When a free-standing (110) nanofilm (thickness 1.2 nm) of CoAl [Pm-3m, cubic] (6 atomic layers, with 8.9 O atoms/nm² adsorbed in an ordered layer on the top face) is calculated with RPBE on rescaled PBEsol geometries (remark: not checked against measurements), the adsorption energy per O atom (against ½ O2, negative if bound, without zero-point energy) is -2.99 eV.
We ran r2SCAN on a free-standing 1.82 nm thick (110) film of NiAl [Pm-3m] (9 atomic layers, with 8.6 O atoms/nm² adsorbed in an ordered layer on the top face) (remark: not checked against measurements) and found that its adsorption energy per O atom (against ½ O2, negative if bound, without zero-point energy) is -3.66 eV.
We ran PBEsol on rescaled r²SCAN geometries on a free-standing (001) nanofilm (thickness 1.7 nm) of TiSi2 [Fddd, orthorhombic] (with a the shortest axis and c the longest, 8 atomic layers, with 5.1 O atoms/nm² adsorbed in an ordered layer on the top face) (remark: not checked against measurements) and found that its adsorption energy per O atom (against ½ O2, negative if bound, without zero-point energy) is -3.60 eV.
We ran PBEsol on rescaled r²SCAN geometries on a free-standing (111) nanofilm (thickness 1.24 nm) of NiSi2 [Fm-3m, cubic] (12 atomic layers, both faces Si-terminated and cut 0.78 Å above the next Ni layer, with 8 O atoms/nm² adsorbed in an ordered layer on the top face) (remark: not checked against measurements) and found that its adsorption energy per O atom (against ½ O2, negative if bound, without zero-point energy) is -2.35 eV.
When a free-standing (100) nanofilm (thickness 0.61 nm) of Al3Sc [Pm-3m, cubic] (3 atomic layers, both faces Al-terminated, with 6 O atoms/nm² adsorbed in an ordered layer on the top face) is calculated with PBEsol on rescaled r²SCAN geometries (remark: not checked against measurements), the adsorption energy per O atom (against ½ O2, negative if bound, without zero-point energy) is -3.87 eV.
We ran RPBE on rescaled r²SCAN geometries on a free-standing (110) nanofilm (thickness 1.81 nm) of MoSi2 [I4/mmm, tetragonal] (8 atomic layers, with 5.6 O atoms/nm² adsorbed in an ordered layer on the top face) (remark: not checked against measurements) and found that its adsorption energy per O atom (against ½ O2, negative if bound, without zero-point energy) is -2.81 eV.
When a free-standing (111) nanofilm (thickness 1.24 nm) of Cu [Fm-3m, cubic] (6 atomic layers, with 9 O atoms/nm² adsorbed in an ordered layer on the top face) is calculated with RPBE on rescaled r²SCAN geometries (remark: not checked against measurements), the adsorption energy per O atom (against ½ O2, negative if bound, without zero-point energy) is -0.75 eV.
When a free-standing (111) nanofilm (thickness 0.61 nm) of CoSi2 [Fm-3m, cubic] (6 atomic layers, both faces Si-terminated and cut 0.77 Å above the next Co layer, with 8.2 O atoms/nm² adsorbed in an ordered layer on the top face) is calculated with RPBE on rescaled r²SCAN geometries (remark: not checked against measurements), the adsorption energy per O atom (against ½ O2, negative if bound, without zero-point energy) is -2.14 eV.
When a free-standing (110) nanofilm (thickness 0.99 nm) of CuAl2 [I4/mcm, tetragonal] (9 atomic layers, both faces Al-terminated and cut 1.35 Å above the next Al layer, with 4.9 O atoms/nm² adsorbed in an ordered layer on the top face) is calculated with RPBE on rescaled r²SCAN geometries (remark: not checked against measurements), the adsorption energy per O atom (against ½ O2, negative if bound, without zero-point energy) is -3.80 eV.
We ran PBEsol on rescaled r²SCAN geometries on a free-standing (111) nanofilm (thickness 1.15 nm) of Al [Fm-3m, cubic] (5 atomic layers, with 7.3 O atoms/nm² adsorbed in an ordered layer on the top face) (remark: not checked against measurements) and found that its adsorption energy per O atom (against ½ O2, negative if bound, without zero-point energy) is -4.60 eV.
When a free-standing (0001) nanofilm (thickness 1.11 nm) of MoP [P-6m2, hexagonal] (7 atomic layers, both faces Mo-terminated, with 5.5 O atoms/nm² adsorbed in an ordered layer on the top face) is calculated with PBEsol on rescaled r²SCAN geometries (remark: not checked against measurements), the adsorption energy per O atom (against ½ O2, negative if bound, without zero-point energy) is -4.40 eV.
When a free-standing (110) nanofilm (thickness 1.9 nm) of RuAl [Pm-3m, cubic] (9 atomic layers, with 7.9 O atoms/nm² adsorbed in an ordered layer on the top face) is calculated with r2SCAN (remark: not checked against measurements; magnetic here, unlike the bulk, perhaps spuriously), the adsorption energy per O atom (against ½ O2, negative if bound, without zero-point energy) is -3.31 eV.
When a free-standing 1.71 nm thick (0001) film of Ru [P63/mmc] (8 atomic layers, with 7.9 O atoms/nm² adsorbed in an ordered layer on the top face) is calculated with RPBE on rescaled r²SCAN geometries (remark: not checked against measurements), the adsorption energy per O atom (against ½ O2, negative if bound, without zero-point energy) is -2.37 eV.
When a free-standing (111) nanofilm (thickness 1.78 nm) of Ir [Fm-3m, cubic] (8 atomic layers, with 7.8 O atoms/nm² adsorbed in an ordered layer on the top face) is calculated with r2SCAN (remark: not checked against measurements), the adsorption energy per O atom (against ½ O2, negative if bound, without zero-point energy) is -1.68 eV.
We ran RPBE on rescaled r²SCAN geometries on a free-standing (001) nanofilm (thickness 0.59 nm) of NbAs [I4_1md, tetragonal] (4 atomic layers, unlike faces with the top one Nb-terminated, with 8.3 O atoms/nm² adsorbed in an ordered layer on the top face) (remark: not checked against measurements) and found that its adsorption energy per O atom (against ½ O2, negative if bound, without zero-point energy) is -3.81 eV.
When a free-standing 1.1 nm thick (100) film of CoSi [P213] (20 atomic layers, both faces Co/Si-terminated and cut 0.87 Å above the next Co/Si layer, with 5.2 O atoms/nm² adsorbed in an ordered layer on the top face) is calculated with r2SCAN (remark: not checked against measurements; magnetic here, unlike the bulk, perhaps spuriously), the adsorption energy per O atom (against ½ O2, negative if bound, without zero-point energy) is -2.85 eV.